Simulation summary

Q: What does HSE06-D3(BJ)//r2SCAN+rVV10 give for the reaction Al(py)* + 3 F* → Al vacancy + AlF3(py)(g) (py = pyridine) at a top Al atom (originally bonded to 5 F) on amorphous AlF3 (1.39 nm² cell) (remark: not checked against measurements; one site of one small amorphous model)?
A: The desorption energy of the etch product is 3.23 eV.

Task: estimate the rev-vdW-DF2 result for the Langmuir–Hinshelwood step cyclo[C(CH2O)CHCHCHCH](a) + O(a) → cyclo[C(CHO)CHCHCHCH](a) + OH(a) over Ir(100) (remark: this method missed its lab check).
Answer: activation barrier from the separately adsorbed reactants 1.25 eV

Q: What does optB86b-vdW on r2SCAN geometries give for vacancy-assisted Ir migration in zirconium monocarbide (ZrC) (Fm-3m, #225) (on Zr's site, paired with a vacancy of Zr) (remark: the same calculation in r2SCAN missed its lab check; a lower path may be missing)?
A: The activation energy of diffusion at a fixed vacancy concentration is 3.25 eV.

Task: estimate the ωB97X-D3(BJ) result for the product complex of the gas-phase protolysis Ni(CH2CHCH2)Cp + PH3 → Ni(CH2CHCH2)(PH2) + CpH (singlet).
Answer: Ni-C distance (bond that the reaction breaks) 2.06 Å, Ni-C Mayer bond order (bond that the reaction breaks) 1.02, H-P distance (bond that the reaction breaks) 2.60 Å, H-P Mayer bond order (bond that the reaction breaks) 0.02, Ni-P distance (bond that the reaction forms) 2.22 Å and Ni-P Mayer bond order (bond that the reaction forms) 0.83